Computed values

Calculations on Al_Ru at the Σ5 (310)[001] STGB of CsCl-type RuAl (substituting on the most open Ru site, one antisite atom per 0.84 nm²) with r2SCAN (remark: not checked against measurements) yield a solute binding energy relative to a substitutional site in bulk RuAl, negative if bound of -1.10 eV.

Calculations on P substituting for Ru at the coincidence interface of RuAl(110) with Ti-terminated TiN(111) (one solute atom per 1.64 nm², matched at 13:21 surface cells, rotated by 11.3°, TiN strained by 1.7% and -1.2%) with RPBE (remark: not checked against measurements; an idealized interface, with no sites tried inside the TiN; a lower, rearranged form isn't counted) yield a ΔE_seg for the lowest-energy segregation site, bulk RuAl substitutional reference (negative = attractive) of -0.77 eV.

Calculations on Si substituting for Al at the metastable form of the coincidence interface of RuAl(110) with O-terminated α-quartz SiO2(0001) (one impurity atom per 1.26 nm², near-coincidence match of 10:6 surface cells, in-plane rotation 0°, misfit accommodated by straining SiO2 1.1% and -1%) with r2SCAN (remark: not checked against measurements; an idealized interface, with no sites tried inside the SiO2; the partner has distorted; the clean interface may be only metastable; may not be fully relaxed; the host has moments that may be an artifact; the interface was relaxed in a higher electronic state) yield a ΔE_seg for the lowest-energy segregation site, bulk RuAl substitutional reference (negative = attractive) of -0.27 eV.